DFT results

Calculations on a TaSi2(001) slab (No. 139) (8.2 Å thick film) with PBE yield a surface energy per unit area of 1.9 J m-2.
With PBE, we obtain for a Ge-III(001) slab (H-capped slab of thickness 7.2 Å) an ionization potential of 5.2 eV.
With r2SCAN+SOC, we obtain for a Bi substitutional on Sn (Bi(Sn)) (site 2 of 2) in ordered Ge0.5SiSn0.5C (No. 156) (25% Bi substitution) (remark: doubtful) a N(E) within ~0.4 eV of EF of 0.147 states/eV per atom.
Calculations on a Zn2PI(11-20) slab (No. 156) (8.1 Å thick film) with PBE (remark: doubtful: it includes the strain energy of another functional's geometry) yield a surface energy per unit area of 0.2 J m-2.
With r2SCAN, we obtain for a neutral C-site vacancy (V(C)) (site 2 of 3) in Zr3Ta2C5 (No. 12) (30-atom host supercell) a N(E) within ~0.4 eV of EF of 0.243 states/eV per atom.
Calculations on a neutral Ti-site vacancy (V(Ti)) (site 2 of 3) in ordered TiGe0.75Si1.25 (No. 5) (36-atom host supercell) with LDA yield a N(E) within ~0.4 eV of EF of 0.424 states/eV per atom.
Calculations on a Te substitutional on Sb (Te(Sb)) (next to 4 In) in ordered In0.5Ga0.5Sb (No. 160) (25% Te substitution) with r2SCAN (remark: doubtful) yield a N(E) within ~0.4 eV of EF of 0.340 states/eV per atom.
Calculations on BiSbN2F2 (No. 15) with PBE+D3(BJ) yield a lowest optical phonon frequency at Γ (imaginary shown as negative) of 86.03 cm^-1.